Calculated properties

1. methylated amorphous SiO₂ with 2.8 × 10¹⁴ Si-CH₃/cm² and 1.4 × 10¹⁴ OH/cm² (SiOCH model), MoOF4 adsorbed, supercell area 1.45 nm², p_gas = 10 Pa: transition-state theory on optB88-vdW//r2SCAN+rVV10 (remark: not checked against measurements; one patch of a glass that a learned potential made; the slab may have a lower form) lg θ_eq for molecular adsorption at 250 °C, with no reactions considered -5.4